First-principles data

Q: What does LDA give for CsKBa2Sb2 (P-6m2, No. 187) (superlattice with 2/2 periodicity)?
A: The calculated band gap E_g is 0.34 eV.

Task: estimate the WC result for Sc3TiNi2 (P4/mmm, No. 123).
Answer: calculated band gap E_g 0.00 eV

Q: What does PBEsol+D3 give for MgHgS2 (I-42d, No. 122)?
A: The calculated band gap E_g is 1.37 eV.

Task: estimate the HSEsol result for alpha-MoB2.
Answer: calculated band gap E_g 0.00 eV
Experimentally, it has a band gap of 0 eV (hexagonal, metallic, no gap).

Q: What does PBEsol give for NaAgCu2Zr2S6 (Amm2) (1 + 1 superlattice)?
A: The calculated band gap E_g is 0.54 eV.

Task: estimate the SCAN0 result for Na2SrSeS (P-3m1) (4 + 4 superlattice).
Answer: calculated band gap E_g 4.39 eV

Q: What does HISS give for Pb5SnS6 (P4/mmm, No. 123)?
A: The calculated band gap E_g is 0.51 eV.

Task: estimate the HSE06 result for TaPd (P4/nmm).
Answer: calculated band gap E_g 0.00 eV

Task: estimate the PBEsol result for Ga4AsPSb2 (R-3m, No. 166) (superlattice with 2/2 periodicity).
Answer: calculated band gap E_g 0.00 eV

Task: estimate the r²SCAN result for ScGaGeTe (P2_1/m, No. 11) (superlattice with 2/2 periodicity).
Answer: calculated band gap E_g 0.00 eV

Task: estimate the GW (G₀W₀@PBE) result for CuAu-ordered AlGaN2 (superlattice with 1/1 periodicity).
Answer: calculated band gap E_g 4.31 eV

Q: What does HSE06 give for WO3 (P63) (remark: doubtful: two programs disagree under PBEsol)?
A: The calculated band gap E_g is 3.65 eV.
Experiment gives WO3 (P21/c) a band gap of 2.6 eV.

Task: estimate the r²SCAN+D3(BJ) result for 1T-PdSe2 (P-3m1, No. 164).
Answer: calculated band gap E_g 0.00 eV
Experiment gives PdSe2 (distorted pyrite-type orthorhombic, Pbca) a band gap of 0.4 eV.

Task: estimate the SCAN result for TiNbNi2Cu2 (P-3m1).
Answer: calculated band gap E_g 0.00 eV

Task: estimate the r²SCAN result for LaZrCo2Ge2 (P-3m1, No. 164).
Answer: calculated band gap E_g 0.00 eV

Task: estimate the r²SCAN result for Cd4SeTe3 (P3m1, No. 156).
Answer: calculated band gap E_g 0.82 eV

Q: What does B1WC give for Cu2C2N2SeS (P3m1) (2 + 2 superlattice)?
A: The calculated band gap E_g is 2.95 eV.

Task: estimate the HISS+SOC result for ZrSnS2TeSe (Pm, No. 6) (superlattice with 1/1 periodicity).
Answer: calculated band gap E_g 0.00 eV

Q: What does PBEsol give for Sc3CuPt (P2/m, No. 10) (superlattice with 1/1 periodicity)?
A: The calculated band gap E_g is 0.00 eV.

Q: What does HSE06 give for BaCa2Zn2Cd2 (R-3m)?
A: The calculated band gap E_g is 0.00 eV.

Q: What does GW (G₀W₀@PBE) give for AlN (F-43m, No. 216)?
A: The calculated band gap E_g is 4.74 eV.
As measured, AlN (F-43m) has a band gap of 5.34 eV (zinc blende, indirect).

Task: estimate the HSE06 result for Ag2ScAlO4 (P2/c, No. 13) (superlattice with 2/2 periodicity).
Answer: calculated band gap E_g 3.03 eV

Q: What does HSE12s give for BaSrAu2P2 (Pmm2, No. 25) (superlattice with 2/2 periodicity)?
A: The calculated band gap E_g is 0.00 eV.

Q: What does r²SCAN+rVV10 give for 3R-NbSe2 (R3m, No. 160)?
A: The calculated band gap E_g is 0.00 eV.
As measured, NbSe2 (P63/mmc) has a band gap of 0 eV (a metal, no gap).